First-principles data

When the reaction Sn-O + H2 → Sn-H + H-O of one molecule with one Sn-O bond in glassy SnO2 (single typical site: bond length 2.03 Å, Sn under attack with 6 O neighbors, departing O with 3 Sn neighbors and angles to the bond of 107° and 127°) is calculated with r2SCAN+rVV10 (remark: this method missed its lab check on reaction energies; a learned potential made the glass; other bonds change too; the search is unsure in glasses with a metal; reducing the cations instead may be far more favourable; the attacked bond doesn't fully break), the overall reaction energy from the free gas molecule and guest-free glass to the product (negative if downhill) is 1.07 eV.

We ran HISS on Lu on Hf's site next to Lu on Hf's site in monoclinic HfO2 in P21/c (net spin 1 μB at charge -1 and 0 μB at charge -2, in a metastable form at charge -1) (remark: one charge is never the lowest (negative U); the pair isn't bound at some charges; such values missed their lab check) and found that its ħΩ (charge -1, -1/-2 configuration coordinate) is 25 meV, its lattice relaxation energy in charge state -2, starting from the relaxed structure of charge state -1 is 1.48 eV, its dimensionless Huang–Rhys coupling constant S for the defect relaxing in charge state -2 from its charge -1 geometry is 47, its ħΩ (charge -2, -1/-2 configuration coordinate) is 28 meV and its emission FWHM at 0 K for electron capture in charge state -1 is 0.55 eV.

When cobalt as a solute on the (111) face of Ir in Fm-3m, no. 225 (Co adsorbed against a close-packed step (type B, triangular microfacet), adatom spacing 8.1 Å along the step, unreconstructed vicinal (332) with 12.5 Å terraces) is calculated with PBEsol (remark: converged only to about 0.04 eV), the work function change relative to the clean surface is -0.13 eV.

We ran r²SCAN on P bound to the Si vacancy in CoSi (cobalt silicide) in P213, no. 198 (phosphorus with 7 Co and 6 Si in its coordination shell) and found that its P LVM energy (lowest of 3 modes, fixed host) is 37 meV, its P LVM energy (middle of 3 modes, fixed host) is 37 meV and its highest vibrational mode energy ħω of P (host atoms fixed) is 47 meV.

When a surface Co atom (bonded to 9 Co, and to 2 Si of the adsorbate; 0.1 Å above the adsorbate-free surface's top heavy atom) beside intact adsorbed Si2H6 on bare Co(0001) slab (surface coverage 1.19 nm⁻²) is calculated with PBEsol ΔSCF on r2SCAN+rVV10 geometries (remark: its lab check passed, but had no case like this; partly dissociated, with a bond stretched by over 18%; its calibration, in a metal, may not carry over; at best metastable, as a reacted form is lower; about the mean of a spin-split line), the EB(Co 2p3/2) (EF = 0, calibrated to one experimental line) is 778.37 eV.

We ran HSE06 ΔSCF on r2SCAN+rVV10 geometries on a surface O atom (bonded to 3 Y, and to In of the adsorbate; 0.2 Å below the adsorbate-free surface's top heavy atom; one of 2 alike) beside the adsorbed product of the step O-H* + InMe3 → O-InMe2* + CH4 on hydroxylated bixbyite Y2O3(111) substrate with 3.1 × 10¹⁴ bridging OH groups/cm² (surface coverage 0.52 nm⁻²) (remark: its lab check passed, but had no case like this; the product may have lower forms) and found that its O 1s core ionization energy (relative to the vacuum level of the surface with no adsorbate, calibrated using one experimental peak) is 533.09 eV and its O 1s chemical shift referenced to the substrate's own O 1s line is 0.28 eV.

When Mo at an interstitial site (Mo_i) in ordered GeSe0.25S0.75 in P-1, no. 2 (chemically ordered alloy) is calculated with DD-RSH-CAM (remark: a lower state may be missing; less sure for a partly filled d or f shell; this method missed its lab check), the E(3+/2+) - E_VBM is 0.45 eV, the E_CBM - E(3+/2+) is 1.12 eV, the E(2+/0) - E_VBM is 0.88 eV, the E_CBM - E(2+/0) is 0.69 eV, the E(0/2−) - E_VBM is 1.23 eV and the E_CBM - E(0/2−) is 0.34 eV.

When V_O–H complex near the a-ZrO2/a-Al2O3 interface (d_int = 5.2 Å (in a-Al2O3, from interface #1)) is calculated with TASK (remark: one site in one model; the passivant doesn't stay bonded at the defect; a nearby site is lower; a lower state of another sort isn't counted; includes a wider rearrangement of the stack; its depth differs with its charge; the same calculation in HSE06 missed its lab check), the thermodynamic charge-state transition energy (+3/+1) measured from the valence band top of amorphous ZrO2 is 1.95 eV.